First-principles data

| compound | system | functional | H–Zn separation averaged over 2 neighbours of the defect's hydrogen atom (64-site supercell, single-k-point sampling) [Å] |
|---|---|---|---|
| ZnTe | interstitial H, defect charge -1, point group C2v | RPBE at r2SCAN's lattice | 1.751 |